Calculated properties

Compound	Symmetry	Case	Theory	Remark	Result
bond-breaking step that turns adsorbed RhH(PF₃)₄ into adsorbed Rh(PF₃)₄ plus hydrogen adatom on Al/Rh-terminated RhAl(110)	-	-	RPBE//rev-vdW-DF2	further bonds break past the saddle	energy of the transition state relative to the gas-phase reactant 1.19 eV
hexafluoroacetylacetone (enol) adsorbed on bare α-MoO3(010)	-	coverage 0.77 per nm², intact	HSE06-D3//r2SCAN+rVV10	not checked against measurements	adsorption energy (negative if bound) -0.37 eV
Cu₂O(100) with a bridging OH density of 5.6 nm⁻², as a model of the native oxide on Cu	-	reaction C4H12NOSi* + H2 → C4H13NOSi + H* at a full inhibitor layer of bis(dimethylamino)dimethylsilane (bound by SiMe2(NMe2)2 + H* → SiC4H12N* + C2H7N; 1.4 per nm²), 1.43 nm² cell, gas at 10 Pa	transition-state theory on HSE06-D3(BJ)//r2SCAN+rVV10	r2SCAN+rVV10 missed its lab check on layers' densities and losses	log10 of the net rate per site in s⁻¹, ignoring competing reactions (150 °C) -8.9; log10 of the net rate per site in s⁻¹, ignoring competing reactions (250 °C) -6.7; log10 of the net rate per site in s⁻¹, ignoring competing reactions (350 °C) -5.2; log10 of the net rate per site in s⁻¹, ignoring competing reactions (450 °C) -4.1
InGaZnO₄ with an amorphous structure	-	O atom (bonded to 2 In, 1 Ga and 1 Zn; 3.62 Å from the defect) at interstitial H (charge -1; as a hydroxyl; nearest metals Zn at 2.4 Å, Ga at 2.5 Å, Ga at 2.7 Å, Zn at 2.9 Å and Zn at 2.9 Å)	r2SCAN	not checked against measurements; a learned potential made the glass; it may ionize in a larger cell; metals trap two of the electrons, and in HSE06 such forms are almost never as stable as charge +1; without the cell's charged background, about 0.2 eV higher per unit of positive charge; with the core hole its sign may differ	initial-state O 1s binding-energy shift (relative to its element's mean in the defect-free film) 0.32 eV; initial-state O 1s binding-energy shift (relative to the same atom without the defect) -0.12 eV
gaseous LiC4H9O in the saturated vapor over solid Li8(OtBu)8	-	molecular crystal, space group I-4, 1 formula unit per primitive cell	PBE0-D4//rev-vdW-DF2	the same calculation in rev-vdW-DF2 missed its lab check on differences between like compounds; melting and decomposition are ignored; this method overstates metal-organics' vapor pressures, on average over tenfold; the crystal's structure is less sure, from a coarse mesh	mole fraction (at the temperature where the vapor pressure is 1 Torr) 5.9e-15
aqueous equilibrium [WO3(OH)]⁻ + C6H6O2 ⇌ [WO2(C6H4O2)(OH)(H2O)]⁻	-	ligand, in any protonation state: catecholate	PBE0-D3(BJ)/SMD//B3LYP-D4 with 12 explicit outer waters	not checked against measurements, and ωB97M-V/SMD's mean absolute error on binding constants is 1.8 log units	log10 of the equilibrium constant at 25 °C 4.9
dissociation of CoO(acac)* into Co(acac)* and O* on Co(0001)	-	acac: acetylacetonate	r2SCAN+rVV10//rev-vdW-DF2	this method puts whole depositions too far uphill	reaction energy (each species adsorbed separately) 0.24 eV
RhCl(PF₃)₂(a) → RhCl(PF₃)(a) + PF₃(a) on chlorine-precovered rhodium (111) at 2.5 Cl nm⁻²	-	1.57 nm² cell	RPBE//rev-vdW-DF2	it may split as it lands; no saddle, as the path falls straight to the products	energy of the proposed path's top above the adsorbed reactant 0.13 eV
asymmetric 61.9° grain boundary (1 -5 5)/(-7 -1 1) (Σ17) in fcc Ir	-	-	r2SCAN + Landauer transport	this method missed its lab check	specific resistance 0.484 fΩ m²; mean electron reflection probability (incident from the (1 -5 5) grain) 49.2 %; mean electron reflection probability (incident from the (-7 -1 1) grain) 49.9 %; Landauer conductance per area 1.024 ×10¹⁵ S/m²
polar orthorhombic (Pca21) HfO2 with La on 3.12% of the cation sites, Al on 3.12% of the cation sites and compensating vacancies on 1.56% of the O sites	-	stress-free, one quasi-random Hf30LaAlO63 cell	LDA	not checked against measurements	lattice constant a 5.182 Å; lattice constant b 4.966 Å; lattice constant c 5.014 Å
one Re atom on free-standing graphene with a 21.8° tilt boundary of pentagons and heptagons	-	-	r2SCAN+rVV10	this method missed its lab check; a second code binds it more weakly	binding energy (at its deepest site, against the free atom, positive if bound) 0.70 eV; energy relative to the free atom (at the transition state for passing through) 2.29 eV
Mo(110), with half a layer of O in threefold hollows (2×1)	-	N atom (in C6H16NSi; bonded to 2 C and Si) of reacted SiH3(NiPr2) (split into C6H16NSi (on O) and H (on Mo)), coverage 0.89 per nm²	PBEsol ΔSCF on r2SCAN+rVV10 geometries	its lab check passed, but had no case like this; other products may be lower; the hole is probably overscreened in this small cell	core-level N 1s binding energy (from the Fermi level, calibrated to one measured line) 398.47 eV
(0001) face of alpha-quartz SiO₂ bearing 9.7 fluorine atoms per square nanometer	-	etch step (*O)2SiF2 + FNO(g) → (*O)SiF3 + *ONO (FNO breaking the Si-O back bond), 1.44 nm² cell	HSE06-D3(BJ)//r2SCAN+rVV10	not checked against measurements	adsorption energy before reaction (negative if bound) -0.12 eV; reaction energy (from the separated reactants to the product) 0.40 eV
beta-trisilicon tetranitride	P6₃/m	V(N)–Si(N), charge -1, spin 1/2, on the N site with 3 Si at a mean 1.74 Å and the N site with 3 Si at a mean 1.74 Å, about C1 symmetry, nucleus: Si with 3 Si at 2.17 to 2.21 Å, part of the defect, 2.54 Å from the atom with the most spin	DD-PBE0 on HSE06 geometries	this charge is never the stable one	net spin on the atom (in its Voronoi cell) 0.101 electrons
I + Ta system (two neutral atoms in free space)	-	lowest electronic state found, positive if the Ta end is positive	scalar-relativistic r2SCAN	-	dipole moment (0.9 Å apart) -3.17 D; dipole moment (1 Å apart) -2.54 D; dipole moment (1.1 Å apart) -1.75 D; dipole moment (1.2 Å apart) -1.17 D; dipole moment (1.3 Å apart) -0.87 D; dipole moment (1.4 Å apart) -0.58 D
reaction of SiCl₄ with HI to form SiCl₃I and HCl in the gas phase	-	-	transition-state theory with Eckart tunneling on r2SCAN-D4//ωB97X-D3(BJ)	the same calculation in ωB97M-V missed its lab check on rates	log10 of the rate constant in cm³ molecule⁻¹ s⁻¹ (100 °C, high-pressure limit) -35.8; log10 of the rate constant in cm³ molecule⁻¹ s⁻¹ (200 °C, high-pressure limit) -30.9; log10 of the rate constant in cm³ molecule⁻¹ s⁻¹ (300 °C, high-pressure limit) -27.7; log10 of the rate constant in cm³ molecule⁻¹ s⁻¹ (400 °C, high-pressure limit) -25.4
N occupying a lattice site of Si with additional H near the interface between a film of Al₂O₃ and its Si(001) substrate	-	3.5 Å into the Si from interface 1, the upper (001) face of Si against Al2O3	r2SCAN	one site in one model; includes a wider rearrangement of the stack; not checked against measurements	binding energy (positive if bound) relative to a free H atom (charge +1 before and after) 2.17 eV
2H-stacked WSe₂ (P63/mmc) in which arsenic substitutes for 1.56% of the selenium atoms (impurity density 5.0×10²⁰ cm⁻³)	-	bulk layered crystal, periodic array of neutral dopants, at the undoped r2SCAN+rVV10 lattice, no spin-orbit coupling	r2SCAN on r2SCAN+rVV10 geometries	not checked against measurements	band velocity relative to the undoped band's (corrected for the array's band folding, at the Fermi surface) 0.94; spectral weight kept by the unfolded band (at the Fermi surface) 79 %; share of the band on As (at the Fermi surface) 3.3 %; share of the band on the replaced atom before doping (at the Fermi surface) 0.4 %
gas-phase negative ion formation via e⁻ + IrO₂Br → IrOBr⁻ + O	-	-	PBE0-D3(BJ)//ωB97X-D3(BJ)	not checked against measurements; a ground state's spin is unsure	thermochemical threshold energy at 0 K 2.22 eV
bare, unpassivated (100) MgO	-	C atom (bonded to 3 H and Si; one of 3 alike) of intact adsorbed SiMe3Cl, coverage 0.71 per nm²	HSE06 ΔSCF on r2SCAN+rVV10 geometries	not checked against measurements; at best metastable, as a reacted form is lower	core-level C 1s binding-energy shift (relative to C bonded to 3 H and Si in gaseous SiMe3Cl) -0.73 eV
W-doped polar orthorhombic (Pca2_1) Hf₀.₅Zr₀.₅O₂ with W on 12.5% of the cation sites and compensating vacancies on 6.25% of the cation sites	-	stress-free, one quasi-random Zr14Hf12W4O64 cell, uniform polarization reversal through the tetragonal structure	LDA	not checked against measurements; the polar phase is strongly distorted; the tetragonal structure is distorted	switching barrier 43.7 meV per formula unit; energy of the reversed state relative to the start, with the dopants left in place 9.4 meV per formula unit; spontaneous polarization (half the charge switched along c) 43.2 μC/cm²
a-Al₂O₃ with a surface OH coverage of 7.2 per nm²	-	reaction C2H3O2* + H2O → AcOH + OH* at a full inhibitor layer of acetic acid (bound by AcOH + OH* → C2H3O2* + H2O; 5.4 per nm²), 1.11 nm² cell, gas at 10 Pa	transition-state theory on ωB97M-V//r2SCAN+rVV10	r2SCAN+rVV10 missed its lab check on layers' densities and losses; one patch of a glass that a learned potential made; the slab has a lower form; with estimated vibrations	Arrhenius activation energy of desorption of the gaseous product (250 °C) 0.75 eV; log10 of the rate constant of desorption of the gaseous product in s⁻¹ (250 °C) 11.9
diamond cubic Si	Fd-3m	In on Si's site next to interstitial C, charge -1, Cs symmetry, local vibrational mode: the 2nd highest of 3	r2SCAN	-	isotope shift of the harmonic wavenumber (¹³C in place of ¹²C at the defect's C) -22.7 cm-1; isotope shift of the harmonic wavenumber (³⁰Si in place of ²⁸Si at a Si 1.76 Å from the defect's C) -5.1 cm-1
the gas-phase dissociative electron attachment e⁻ + CH2NMe2 → CH3N(CH)CH3 + H⁻	-	parent molecule: dimethylaminomethyl radical	ωB97M-V//ωB97X-D3(BJ)	not checked against measurements	thermochemical threshold energy at 0 K 2.21 eV